monoclinic HfO2 in P21/c, C on O's site next to Ca on Hf's site, charge +2, at a 3-fold site of O, C1 symmetry; PBEsol at r²SCAN's lattice; mean C–O distance (defect C to 2 O neighbours) 1.317 Å